| Formula | Symmetry | Functional | Result |
|---|---|---|---|
| monoclinic RuSbO4 | P21/c, no. 14 | r2SCAN | Ru 4d PDOS per atom integrated over occupied states 6.2; normalized first moment of the occupied Ru 4d projected density of states about the VBM -2.58 eV; Sb 5s PDOS per atom integrated over occupied states 0.8; normalized first moment of the occupied Sb 5s projected density of states about the VBM -9.93 eV; Sb 5p PDOS per atom integrated over occupied states 1.1; normalized first moment of the occupied Sb 5p projected density of states about the VBM -7.38 eV |
| Zn2InGa | Cmcm | r2SCAN | NN Zn–Ga separation 2.56 Å; NN In–Ga separation 2.99 Å |